Tl2Pu2HfSe6 (space group C2/m)
functional: r²SCAN+rVV10
V/N: 30.3 Å^3/atom

FrP$_{7}$ (space group Pbcm, No. 57)
functional: r²SCAN+rVV10
V/N: 26.8 Å^3/atom

La$_{7}$PdBr$_{12}$ (space group R$\bar{3}$, No. 148)
functional: r²SCAN+rVV10
V/N: 34.6 Å^3/atom

CaRhPtGa$_{2}$ (space group I$\bar{4}$m2, No. 119)
functional: r2SCAN
V/N: 18.2 Å^3/atom

Cu$_{3}$FeSe$_{4}$ (space group P$\bar{4}$3m, No. 215)
functional: r2SCAN
V/N: 21.1 Å^3/atom

Ac$_{2}$AgUS$_{6}$ (space group R3, No. 146)
functional: r²SCAN+rVV10
V/N: 25.8 Å^3/atom

Cr$_{2}$Ti$_{2}$O$_{7}$ (space group C2/m, No. 12)
functional: r²SCAN+U
V/N: 12.1 Å^3/atom

YAlSe$_{3}$ (space group Pm, No. 6)
functional: r²SCAN+rVV10
V/N: 27.7 Å^3/atom